First-principles data

Within RPBE, CdZnSe2 (space group R3m) (+2% biaxial strain in the (0001) plane) is found to have an energy difference ΔE with respect to the unstrained lattice of 5.408 meV atom⁻¹ and a ⟨σ∥⟩ (tension positive) of 1.542 GPa. α-GaAsO4 (ε_[11-20] = -0.8%, uniaxial) was studied in HSE06@PBE, where its calculated direct gap Eg,dir equals 5.194 eV. A sheet of GeSSe was studied in PBE+SOC, where its workfunction equals 5.58 eV. GdV2Ge2 (space group I4/mmm) was studied in PET-OMat-S (machine-learned potential), where its G_VRH equals 48.56 GPa, its Young's modulus (Voigt–Reuss–Hill average) equals 127.3 GPa, its C11 equals 133.3 GPa, its C12 equals 113.2 GPa, its C13 equals 76.32 GPa and its C33 equals 219.0 GPa. Within MACE-MPA-0 (machine-learned potential), Ni3Zn3Sn2 (space group Pmm2) (ε_[001] = -2%, uniaxial) is found to have a cell volume per atom of 14.9 A^3/atom. Within TPSS, CdSnO3 (space group C2/m) (+2.4% axial strain along [010] at fixed cross-section) (remark: doubtful) is found to have a harmonic average of the effective mass of holes over crystal directions of 2.384 mₑ. A 2D slab of ZrPtSSe3 was studied in HSE06@PBE (remark: doubtful), where its conduction band minimum below the vacuum level equals 4.64 eV. BiSbTe3 (space group Pmc2_1) (biaxially strained by -0.8% in the (001) plane) was studied in PET-OMAD-S+D3(BJ) (machine-learned potential), where its energy difference ΔE with respect to the unstrained lattice equals 0.739 meV atom⁻¹ and its ⟨σ∥⟩ (tension positive) equals -0.494 GPa.